First-principles data

crystal  symmetry  system  functional  remark  surface energy [J/m²]  lab value
WBeN₂ (101̄1)  P6₃mc, hexagonal  -  r²SCAN  may be polar  2.72  -
chalcopyrite ZnGeSb₂ (114)  -  -  r2SCAN+rVV10  -  0.71  -
MoFe2Ru3  R-3m  (01-12) surface  r²SCAN  -  2.76  -
arsenic trioxide (As₂O₃)  P321, trigonal  (112̄0) facet  r2SCAN+rVV10  perhaps lowered by a distortion  0.13  -
CdHgGeSiP₄ (102)  I4̄, tetragonal  -  r2SCAN+rVV10  -  0.89  -
LiCsF₂ (101)  I4/mcm, tetragonal  -  r²SCAN  perhaps lowered by a distortion  0.26  -
SnSrSe₂ (111)  P4/mmm, tetragonal  -  r2SCAN+rVV10  -  0.50  -
cobalt oxyhydroxide (CoO₂H)  Pbcn, orthorhombic  (120) facet, no spin  r2SCAN+rVV10  may be polar  2.02  -
naphthalene (C₁₀H₈)  -  (100) facet  r2SCAN+rVV10  -  0.12  -
Fe₄NaN₄ (110)  I4/m, tetragonal  -  PBEsol  -  0.27  -
Zn₂Y₇H₁₀ (105)  I4/mmm, tetragonal  -  r²SCAN  -  1.12  -
Al₄BeMgSi₂N₈ (23̄0)  P1, triclinic  -  r²SCAN  may be polar  2.19  -
SrNiPd4  P-6m2  (10-10) surface  r²SCAN  -  1.34  -
PrK₂Cl₅ (011)  Pnma, orthorhombic  -  r2SCAN+rVV10  -  0.30  -
Co2TiSi  Fm-3m  (211) surface  r²SCAN  -  2.79  -
Ca2RuTcO6  P21/c  (21-1) surface  r²SCAN  -  1.46  -
NH4CuF3  Fdd2  (111) surface  r2SCAN+rVV10  -  0.47  -
V₂GeAs (201̄)  P2₁/m, monoclinic  -  r²SCAN  -  1.51  -
Ti₂GeSi₃ (130)  C222₁, orthorhombic  -  r²SCAN  -  1.70  -
VWS8  P1  (001) surface  r2SCAN+D4  -  0.09  -
Zr₃GeO₈ (105)  I4̄2m, tetragonal  -  r²SCAN  -  1.57  -
4H-germanium (101̄1)  -  -  r²SCAN  -  1.16  Ge (Fd-3m): surface energy = 1.06 J/m² ({111} implied)
InCd₅Sb₂As₃ (131)  Cc, monoclinic  -  r2SCAN+rVV10  -  0.59  -
Nb2VMn6  P1  (001) surface  r²SCAN  -  2.21  -